the reaction Ru(acac)2(CO)2(g) + 25 O3(g) → Ru(s) + 12 CO2(g) + 25 O2(g) + 7 H2O(g) (acac: acetylacetonate) was studied in optB88-vdW//rev-vdW-DF2 (remark: this method missed its lab check, putting depositions too far uphill), where its electronic energy change of the reaction, ΔE equals -85.04 eV, its thermodynamic driving force as ΔG of reaction at 200 °C, each gas at 1 bar equals -97.01 eV, its thermodynamic driving force as ΔG of reaction at 300 °C, each gas at 1 bar equals -99.56 eV and its thermodynamic driving force as ΔG of reaction at 400 °C, each gas at 1 bar equals -102.05 eV.
Within r2SCAN+rVV10//rev-vdW-DF2, the reaction MoF6(g) + 3/4 Si2H6(g) → Mo(s) + 3/2 SiF4(g) + 9/4 H2(g) (remark: this method missed its lab check, putting depositions too far uphill) is found to have an electronic energy change of the reaction, ΔE of -6.85 eV, a thermodynamic driving force as ΔG of reaction at 200 °C, each gas at 1 bar of -7.89 eV, a thermodynamic driving force as ΔG of reaction at 300 °C, each gas at 1 bar of -8.09 eV and a thermodynamic driving force as ΔG of reaction at 400 °C, each gas at 1 bar of -8.30 eV.